Simulation summary

Formula; Case; Method; Remark; Electron-impact ionization rate coefficient (Maxwellian electrons, kT = 2 eV) [m³/s]; Electron-impact ionization rate coefficient (Maxwellian electrons, kT = 3 eV) [m³/s]; Electron-impact ionization rate coefficient (Maxwellian electrons, kT = 5 eV) [m³/s]; Electron-impact ionization rate coefficient (Maxwellian electrons, kT = 10 eV) [m³/s]
gaseous AlCl3(SMe2); name: trichloro(dimethyl sulfide)aluminium; binary-encounter-Bethe (BEB) theory on Hartree-Fock orbitals with an ωB97M-V threshold; not checked against measurements; 3.2e-16; 3.2e-15; 2.4e-14; 1.4e-13
gaseous Zn(NH2)2; name: diamidozinc; binary-encounter-Bethe (BEB) theory on Hartree-Fock orbitals with an ωB97M-V threshold; not checked against measurements; 2.6e-16; 1.9e-15; 1.1e-14; 5.4e-14